DFT results

formula, symmetry, system, theory, remark, surface energy [J/m²]
AlBN₂, "Pmc2₁, #26", "(010) face, 15.1 Å thin film", vdW-DF, doubtful: it includes the strain energy of another functional's geometry, 2.96
intermetallic Hf₂Al₃, "Fdd2, #43", "(100) face, 9.5 Å thin film", LDA, doubtful: it includes the strain energy of another functional's geometry, 2.03